Calculated properties

LaGa₀.₅Sc₀.₅O₃/YLuO₃ heterojunction grown on BaTiO₃(001) / a dielectric-dependent hybrid + spin-orbit coupling / calculated E_g(LaGa₀.₅Sc₀.₅O₃) 6.51 eV / calculated E_g(YLuO₃) 6.35 eV